First-principles data

When a surface Si atom (bonded to 3 N, and to F of the adsorbate; 0.3 Å below the adsorbate-free surface's top heavy atom) beside intact adsorbed CHF3 on clean (0001) surface of β-Si₃N₄ (coverage 0.67 × 10¹⁴ cm⁻²) is calculated with r²SCAN+rVV10 (remark: the surface is metastable, as it has a lower form; at best metastable, as a reacted form is lower), the shortest bond length Si-N is 1.61 Å, the longest bond length Si-N is 1.78 Å and the bond length Si-F (to the adsorbate) is 1.80 Å.